* Sr₃SSe₂ (P3̄m1), P = 1 GPa: M05 calculated band gap 4.29 eV